## AuAg2 (space group Fm-3m)
DFT-PBE results
remark: doubtful
DOS near EF (about ±0.2 eV): 0.246 states/eV per atom

## InGaScSb3 (space group I4mm)
HSE03 results
calculated band gap Eg: 0.00 eV

## K3TaNb2O9 (space group Cm)
DFT-PBEsol results
electron effective mass m*: 0.48 mₑ

## AlB3Sb4 (space group P-43m), +2.25% shear strain between [001] and [110]
DFT (LDA) results
remark: doubtful: it includes the strain energy of another functional's geometry
strain energy per atom: 1.924 meV per atom